Calculated properties

crystal & space group & method & shear modulus of elasticity [GPa] & Young's modulus (Y) [GPa] \\
\hline
BiAg₂IO₆ & P1̄ & r²SCAN+rVV10 & 20 & 55 \\